α-cristobalite SiO2(101) slab bearing 4.9 single silanols (≡Si-OH) per square nanometer of surface, band of the O-H stretch of hydrogen-bonded OH bonded to Al and Si (one mode per cell) at the reacting site after the step O-SiMe3* + AlCl3 → O-AlCl2* + SiMe3Cl (earlier: SiMe3(NMe2) binds at O-H and loses NMe2 as HNMe2), cell area 1.6 nm²
functional: PBEsol
remark: not checked against measurements; the product may have lower forms
infrared intensity per cell for polarization perpendicular to the surface: 0.0 km/mol

β-Si3N4(0001) surface terminated with 6.0 NH2 and 6.0 NH per nm², band of the rock of CH3 bonded to C (mixed with the rock of CH2 bonded to C and N; the lower in wavenumber of 2 such; 2 modes per cell) at the reacting site after the step N-H* + Hf(NEtMe)4 → N-Hf(NEtMe)3* + HNEtMe, cell area 1.5 nm²
functional: r²SCAN+rVV10
remark: not checked against measurements; the product may have lower forms
infrared intensity per cell for polarization perpendicular to the surface: 0.7 km/mol